an optimally tuned hybrid (PBE-based) run on tetragonal In2CdSe4 (I-42m) finished: tuned SR EXX fraction = 30.3 %, second central moment of the Wannier function used in the tuning procedure = 2.72 Å²
an optimally tuned hybrid (PBE-based) run on alpha-AlRbF4 (P4/mbm) finished: tuned SR EXX fraction = 47.4 %, second central moment of the Wannier function used in the tuning procedure = 0.57 Å²